Computed values

* amorphous InGaZnO4 of low density (5.24 g/cm³), O atom (bonded to 2 In and 1 Ga at 1.88 to 2.16 Å), defect-free, quenched sample 8: r²SCAN (remark: such values missed their lab check; a learned potential made the glass) C_Q(¹⁷O) 3.41 MHz, asymmetry parameter η of the electric field gradient tensor 0.80